First-principles data

We ran MS-B86bl on Ba substituting for Zr in ZrO2 (space group Pca21) (1 in 16) (remark: doubtful: it includes the strain energy of another functional's geometry) and found that its substitution energy E_sub is 7.15 eV.

We ran r²SCAN+SOC on Sb substituting for Te (Sb_Te) in Cd3HgSe2Te2 (space group Amm2) (substituted fraction x = 1/8) (remark: doubtful: it includes the strain energy of another functional's geometry) and found that its substitution energy E_sub is 1.51 eV.

We ran PET-OMat-S (machine-learned potential) on Cd substituting for Ta in TaPd (space group P4/nmm) (1 in 16) and found that its substitution energy E_sub is 1.19 eV.

When Te substituting for Se (Te_Se) (3-fold site) in laitakarite (Bi4Se3) (substituted fraction x = 1/12) is calculated with r²SCAN+D3(BJ)-ATM+SOC, the substitution energy E_sub is 0.28 eV.

We ran PET-OMAD-S (machine-learned potential) on Pb substituting for Sn in PdAgSn4 (space group P4/mmm) (1 in 16) and found that its substitution energy E_sub is 0.28 eV.

When In substituting for Si (In_Si) in Na4MgSi2Se6 (space group C2) (substituted fraction x = 1/4) is calculated with DFT-PBEsol, the substitution energy E_sub is 1.38 eV.

When Fe substituting for Cr (Fe_Cr) in La2Cr2C3 (space group C2/m) (substituted fraction x = 1/8) is calculated with PET-OMat-S (machine-learned potential), the substitution energy E_sub is 0.23 eV.

When I substituting for Te in LaAgSeTe (space group P21/c) (1 in 8) is calculated with DFT-PBEsol, the substitution energy E_sub is 0.42 eV.